Simulation summary

When Pt(111) on SrMoO4(112) (scheelite structure) is calculated with r²SCAN+rVV10 with HSE06 band edges, the electron barrier is 2.14 eV.
We ran r²SCAN+rVV10 on tetragonal BAsO₄ (100) on hexagonal BeO (10-10) and found that its work of separation is 0.35 J/m² and its shortest distance across is 1.93 Å.
When the hexagonal RhTe (10-10)/cubic C (110) interface is calculated with r²SCAN+rVV10 with HSE06 band edges (remark: this method failed a lab check: a barrier's change between two metals on one substrate), the electron barrier is 4.02 eV and the hole barrier is 1.28 eV.
When I41/amd YSi2(001) on Fd-3m MgRh2O4(100) is calculated with r²SCAN+rVV10, the shortest distance across is 1.68 Å and the interface dipole is -0.95 eV.
When cubic CuAu₃ (111) on rhombohedral Th₃N₄ (0001) is calculated with r²SCAN+rVV10, the shortest distance across is 1.94 Å and the interface dipole is 1.15 eV.
We ran HSE06 + spin-orbit coupling on the Al₀.₆₈₇₅In₀.₃₁₂₅P/ZnSe interface, strained to GaAs (110) and found that its hole barrier from the first layer into the second is 0.203 eV, its theoretical first layer's gap is 2.172 eV and its theoretical second layer's gap is 2.318 eV.
When rhombohedral HgIn (11-20) on tetragonal ZnSnSb₂ (100) is calculated with r²SCAN+rVV10 (remark: this method failed a lab check: work of separation), the work of separation is 0.85 J/m².
We ran r²SCAN+rVV10 on cubic LaMg₂ (100) on rhombohedral NaTmS₂ (10-14) (remark: this method failed a lab check: work of separation) and found that its work of separation is 0.70 J/m².
When the PdSn₄/AlGaSb₂ (110) interface is calculated with r²SCAN with HSE06 band edges (remark: this method failed its lab check), the electron barrier is 0.48 eV and the hole barrier is 0.36 eV.
We ran r²SCAN+rVV10 on Ni (111)/NiGe (210) (remark: this method failed its lab check) and found that its work of separation is 3.02 J/m², its work of adhesion (at most twice the metal's surface energy) is 3.02 J/m² and its contact angle is 77 degrees.
When the GaP₀.₁₂₅As₀.₈₇₅/Al₀.₅Ga₀.₅P₀.₆₂₅Sb₀.₃₇₅ interface, strained to AlAs₀.₆₈₇₅P₀.₃₁₂₅ (110) is calculated with HSE06 + spin-orbit coupling, the electron barrier from the first layer into the second is -0.213 eV, the hole barrier from the first layer into the second is -0.077 eV, the theoretical first layer's gap is 1.498 eV and the theoretical second layer's gap is 1.208 eV.
We ran r²SCAN with HSE06's opening on a-SiO₂/largely crystalline HfO₂ with a mixed AlO_x–ScO_x layer (75% Al, 25% Sc) (remark: a learned potential made the glass) and found that its theoretical slab gap is 4.956 eV.